wurtzite GaN (P63mc), As on N's site next to a vacancy of Ga, charge -2, spin 1/2, about Cs symmetry, nucleus: Ga with 4 N at 1.87 to 1.98 Å, 3.09 Å from the atom with the most spin, mean of 3 alike; PBEsol on HSE06 geometries; ⁶⁹Ga quadrupolar coupling constant C$_{Q}$: -23.1 MHz; spin density integrated over the atom's Voronoi cell: 0.000 electrons
InGaZnO$_{4}$ (No. 10), Sb$_\text{Ga}$ defect, Ga and Zn ordered in rows, charge +1, spin 1/2, about Cs symmetry, nucleus: Ga with 5 O at 1.85 to 2.24 Å, 3.43 Å from the atom with the most spin, mean of 2 alike; r²SCAN on HSE06 geometries (remark: this charge is never the stable one; the sign means little, as η is near 1); ⁶⁹Ga quadrupolar coupling constant C$_{Q}$: -14.3 MHz
monoclinic Ga$_{2}$O$_{3}$, W$_\text{Ga}$ defect, charge +2, spin 1/2, on the Ga site with 6 O at a mean 2.00 Å, about Cs symmetry, nucleus: Ga with 6 O at 1.90 to 2.12 Å, 3.14 Å from the atom with the most spin, mean of 2 alike; r²SCAN on HSE06 geometries; ⁶⁹Ga quadrupolar coupling constant C$_{Q}$: 13.1 MHz; spin density integrated over the atom's Voronoi cell: 0.017 electrons